Simulation summary

compound & functional & remark & ΔEr (each adsorbed species calculated separately) [eV] \\
\hline
the reaction CH3CHCH2N(CH3)CH3* → CH3CHCHN(CH3)CH3* + H* on Ni/Si-terminated NiSi(010) (axes b < a < c) & optB88-vdW//rev-vdW-DF2 & not checked against measurements & 0.21 \\